Simulation summary

B2 CoFe (Pm$\bar{3}$m) by r2SCAN+rVV10 → density of states within about 0.4 eV of the Fermi level 0.427 states/eV per atom, spin polarisation near the Fermi level -39.96 %, largest spin moment on one atom 3.098 μB; vs experiment: ordered moment = 2.9 μB (for Fe, ordered alloy, neutron diffraction and magnetometer)
FeCo2Ni (P3m1), Zn substituting for Co (site 2 of 6), 16.7% Zn by PBEsol (remark: doubtful) → density of states within about 0.4 eV of the Fermi level 1.165 states/eV per atom, spin polarisation near the Fermi level -24.96 %, net spin moment of the cell 11.54 μB, largest spin moment on one atom 2.250 μB
Mg$_{3}$HfTi$_{2}$Pd$_{6}$ (Cmmm) by r2SCAN → density of states within about 0.4 eV of the Fermi level 0.746 states/eV per atom, highest zone-centre vibration of the computed cell 267.3 cm⁻¹
BaTi4S8 (R-3m), Se substituting for S (site 1 of 2), 12.5% Se by r2SCAN → density of states within about 0.4 eV of the Fermi level 0.542 states/eV per atom
Rh$_{4}$CoAl$_{5}$ (P4/mmm) by PBEsol → density of states within about 0.4 eV of the Fermi level 0.318 states/eV per atom, spin polarisation near the Fermi level 5.47 %, largest spin moment on one atom 0.339 μB
WAs$_{2}$ (C2/m), Sb substitutional on As (8-fold site), substituted fraction x = 1/24 by vdW-DF-cx → density of states within about 0.4 eV of the Fermi level 0.409 states/eV per atom
beta-Hg (I4/mmm), neutral He interstitial defect, 32-atom simulation cell by r2SCAN → density of states within about 0.4 eV of the Fermi level 0.150 states/eV per atom
Ta$_{2}$AgAl$_{3}$ (P6$_{3}$/mmc), neutral Al-on-Ag antisite defect, 36-atom simulation cell by r2SCAN-L → density of states within about 0.4 eV of the Fermi level 0.291 states/eV per atom
Y9AgPd5Cu3 (Cm), far pair by r2SCAN+SOC → density of states within about 0.4 eV of the Fermi level 0.635 states/eV per atom
NaCu$_{4}$S$_{4}$ (P$\bar{3}$m1), neutral S-on-Cu antisite defect (3-fold site), 36-atom simulation cell by r2SCAN → density of states within about 0.4 eV of the Fermi level 0.227 states/eV per atom
TaNbRu$_{4}$Co$_{2}$ (P4/mmm) by r2SCAN+rVV10 → density of states within about 0.4 eV of the Fermi level 1.004 states/eV per atom
Sn$_{3}$Ge$_{11}$ (R3m), neutral vacant Ge site (site 7 of 11), 42-atom simulation cell by r2SCAN+rVV10 → density of states within about 0.4 eV of the Fermi level 0.170 states/eV per atom